[r2SCAN+rVV10] Nb2VS6 (Cm): theoretical band gap = 0.00 eV
[r2SCAN+rVV10] Cr1 In1 S3 (Cmc2₁), 2D form, 1-layer: theoretical band gap = 1.59 eV
[vdW-DF3-opt1] Ru3 Ta1 Ti2 (Cmmm), (100) facet, t_film = 8.7 Å: theoretical band gap = 0.00 eV
[HSE06] Pt1 Ta4 (I4/m), (100) facet, t_film = 10.6 Å: theoretical band gap = 0.00 eV
[HSE12s] Ba1 Bi3 (Pm3̄m), (311) facet, t_film = 6.1 Å: theoretical band gap = 0.00 eV
[optPBE-vdW] Al2 O1 Zr3 (P4₁32), (001) facet, t_film = 7.3 Å: theoretical band gap = 0.00 eV
[HSE06] H4 Pd1 Rb2 (I4/mmm), (100) facet, t_film = 15.0 Å: theoretical band gap = 3.63 eV
[AM05] ordered Sn₀.₅Si₀.₁₂₅Ge₀.₃₇₅ (P3m1): theoretical band gap = 0.00 eV
[HSE12] CdCl2-type NiO₂: theoretical band gap = 3.08 eV
[r2SCAN] Ga4 La1 Ti2 (I4/mmm), (100) facet, t_film = 6.8 Å: theoretical band gap = 0.00 eV
[HSE06] Ba2 O8 Sr1 V2 (R3̄m): theoretical band gap = 5.45 eV
[HSE06] Pd1 Rh1 Ti4 (P4/mmm): theoretical band gap = 0.00 eV
[HISS] Be2Zn3SSe4 (Cm): theoretical band gap = 3.72 eV
[HSE06] Ag2 Cu3 In1 (Cm), (010) facet, t_film = 7.6 Å: theoretical band gap = 0.00 eV
[HSE06] Gd1 Hg1 (Pm3̄m), (110) facet, t_film = 13.1 Å: theoretical band gap = 0.00 eV
[HSE06] B1 Ni2 (Pnma), (001) facet, t_film = 12.5 Å: theoretical band gap = 0.00 eV; vs measured: bulk B1 Ni2 (I4/mcm): band gap = 0 eV (metallic, no gap)
[HSE06] ordered In₀.₂Ga₀.₂Al₀.₆Sb (Cm), (010) facet, t_film = 8.8 Å: theoretical band gap = 1.32 eV
[HSE06] Sr2CaO3 (P-3m1), (10-10) surface, 6.1 Å film: theoretical band gap = 2.24 eV
[OFR2] C3 Mo2 Sc2 (P1̄): theoretical band gap = 0.00 eV
[PBEsol] As4 Bi1 La5 (R3̄m), (112̄0) facet, t_film = 8.7 Å: theoretical band gap = 0.00 eV
[HSE06] In2 N4 Sc1 Y1 (I4̄m2), (100) facet, t_film = 9.4 Å: theoretical band gap = 1.81 eV
[HSE06] Ti6Ir5 (Cmmm), (010) surface, 19.0 Å film: theoretical band gap = 0.00 eV
[HSE06] Ca1 F6 Mn1 (C2/m): theoretical band gap = 5.60 eV
[r2SCAN] BeZn3Te2S2 (Cmm2): theoretical band gap = 1.67 eV
[HSE06] Al2 Ni2 Y1 (I4/mmm), (100) facet, t_film = 7.9 Å: theoretical band gap = 0.00 eV
[PBEsol] Al1 Au1 S2 (P2/c), (010) facet, t_film = 7.1 Å: theoretical band gap = 1.40 eV
[PBEsol] layered perovskite K₂NiF₄, (001) facet, t_film = 13.0 Å (remark: not the ground state): theoretical band gap = 0.55 eV
[HISS] PdNi2Al3 (P4/mmm): theoretical band gap = 0.00 eV
[HSE06] As4 Hf2 Ni2 Pd2 Zr1 (Fmm2): theoretical band gap = 0.55 eV
[evGW0@r2SCAN] K1 Rb1 Si1 Zn1 (Amm2): theoretical band gap = 1.22 eV
[HSEsol] Ti2In (Cmcm), (010) surface, 14.4 Å film: theoretical band gap = 0.00 eV
[HSEsol] Y5PtZn4 (P4/mmm), (101) surface, 13.8 Å film: theoretical band gap = 0.00 eV